Calculated properties

| formula | system | theory | remark | log10[uptake rate on Ru(0001) / uptake rate on Si3N4] at 150 °C | log10[uptake rate on Ru(0001) / uptake rate on Si3N4] at 250 °C | log10[uptake rate on Ru(0001) / uptake rate on Si3N4] at 350 °C |
|---|---|---|---|---|---|---|
| bare Ru(0001) versus amorphous Si3N4 with 4.3 NH2 and 4.3 NH per nm² | initial uptake of bis(ethylcyclopentadienyl)ruthenium after the inhibitor diethyl sulfide (100 Pa; a full layer wherever it stays), precursor supplied at 10 Pa | transition-state theory on r2SCAN+rVV10 (no better than guessing on published processes) | this method missed its lab check on sticking probabilities; first steps on ideal surfaces, not a film's selectivity; one patch of a glass that a learned potential made; the slab has a lower form; this approach missed its lab check on selectivity; uptake on Ru(0001) is rough; uptake on Si3N4 is rough | 13.7 | 11.0 | 9.3 |